DFT results

Task: estimate the rev-vdW-DF2 result for SiH3CH3 adsorbed on Si-terminated PtSi(011) (axes b < a < c) precovered with 3.8 CH2CHCH2 per nm² (1.58 nm² cell).
Answer: C-H bond length within the adsorbate 1.10 Å, C-Si bond length within the adsorbate 1.88 Å and longest Si-H bond length within the adsorbate 1.50 Å

Task: estimate the rev-vdW-DF2 result for SiH3CH3 adsorbed on Ru/Si-terminated CsCl-type RuSi(110) precovered with 14.4 Si per nm² (0.97 nm² cell).
Answer: C-H bond length within the adsorbate 1.10 Å, C-Si bond length within the adsorbate 1.88 Å and longest Si-H bond length within the adsorbate 1.50 Å

Q: What does rev-vdW-DF2 give for SiH3CH3 adsorbed on Si-terminated tetragonal WSi2(112) precovered with 8.0 Cl per nm² (1.24 nm² cell) (remark: the surface itself rearranges; the layer rearranges into a lower form than its reference; may include a further rebuilding of the surface)?
A: The C-H bond length within the adsorbate is 1.10 Å, the C-Si bond length within the adsorbate is 1.88 Å and the longest Si-H bond length within the adsorbate is 1.50 Å.

Task: estimate the rev-vdW-DF2 result for Rh(C2H4)2(acac) adsorbed on Rh(100) (acac: acetylacetonate).
Answer: C-H bond length within the adsorbate 1.19 Å, longest Rh-O bond length within the adsorbate 2.24 Å and longest C-O bond length within the adsorbate 1.38 Å

Task: estimate the rev-vdW-DF2 result for CH4 adsorbed on Si-terminated MnP-type RhSi(011) (axes b < a < c) precovered with 8.8 CH3 per nm² (1.58 nm² cell) (remark: the layer rearranges into a lower form than its reference; the search may have missed a lower arrangement of the layer).
Answer: C-H bond length within the adsorbate 1.10 Å